Calculated properties

AM05 predicts that WAsS5 (C2/c) (remark: doubtful: it includes the strain energy of another functional's geometry) has an E_f of -0.09 eV atom⁻¹.

RPA@PBEsol gives trinickel silicide (Fm3̄m) (remark: doubtful: it includes the strain energy of another functional's geometry) an E_f of -0.30 eV atom⁻¹. Experiment gives Ni3Si (Pm-3m) a formation enthalpy of -149 kJ/mol (298 K).

PET-OMat-S (machine-learned potential) predicts that RuCo3Rh (R3m) has an E_f of 0.12 eV atom⁻¹.

MACE-MPA-0 (machine-learned potential) gives silver copper oxide (AgCu₂O₄) (Imma) an E_f of -0.44 eV atom⁻¹.

PET-MAD-S 1.6 (machine-learned potential) predicts that ordered PbSn₂Zn₀.₅Cd₀.₅Te₄ (Fmmm) has an E_f of -0.34 eV atom⁻¹.

r2SCAN predicts that ordered In₀.₂₅Al₀.₇₅P₀.₅Sb₀.₅ (Cmm2) has an E_f of -0.37 eV atom⁻¹.

MACE-MPA-0 (machine-learned potential) predicts that cesium indium arsenide (CsInAs) (C2/m) has an E_f of -0.42 eV atom⁻¹.

r2SCAN+D3(BJ) gives C₆H₁₈N₈O₆Se₂ (P1̄) an E_f of -0.53 eV atom⁻¹.

optPBE-vdW predicts that Ni₃AgSn₂Bi intermetallic (Cm) (remark: doubtful: it includes the strain energy of another functional's geometry) has an E_f of 0.00 eV atom⁻¹.

r2SCAN-L gives indium gallium phosphide (In₂GaP₃) (Immm) (remark: doubtful: it includes the strain energy of another functional's geometry) an E_f of -0.04 eV atom⁻¹.

PBEsol predicts that La₂Ir₃Pd₄ intermetallic (Fmmm) has an E_f of -0.50 eV atom⁻¹.

PBEsol predicts that Ba2CuOsO6 (I4/m) has an E_f of -1.83 eV atom⁻¹.